Calculated properties

Formula  Symmetry  System  Functional  Remark  Result  experimental value
Sn₃CSi  No. 160  -  SevenNet-l3i5 (machine-learned potential)  without LO-TO splitting  highest-frequency Γ mode without LO–TO splitting 824 cm⁻¹  -
ZnCdOS  Cc  -  r²SCAN  -  hole effective mass (harmonic mean over directions) 0.370 mₑ; frequency of the highest optical mode at Γ in the computed cell 483.3 cm⁻¹; enthalpy of mixing ΔH_mix from the I4̄2d end members Cd₂OS and Zn₂OS -3.640 meV per atom  -
Ag₂PdNiO₄  No. 10  -1% isotropic strain within the (001) plane  r²SCAN+rVV10  -  volume 12.2 Å³/atom  -
TiSrSb  No. 139  +1% isotropic strain within the (110) plane  HSE  without LO-TO splitting  highest-frequency Γ mode without LO–TO splitting 227 cm⁻¹  -
ZrZn₆O₈  No. 225  -  PBEsol+U  -  volume 10.7 Å³/atom  -
Zn₃Cd₂O₅  No. 8  -  HSE  -  calculated minimum vertical band gap 1.627 eV  Cd0.4Zn0.6O (alloy, wurtzite, P63mc): optical gap 2.95 eV (direct, electrodeposited polycrystalline film, optical transmission)
Cu₃AsS₄  No. 215  +0.8% isotropic strain within the (001) plane  HSE  without LO-TO splitting  highest-frequency Γ mode without LO–TO splitting 352 cm⁻¹  -
Ga₃Ru  No. 136  -  HSE  -  calculated band gap 0.78 eV  -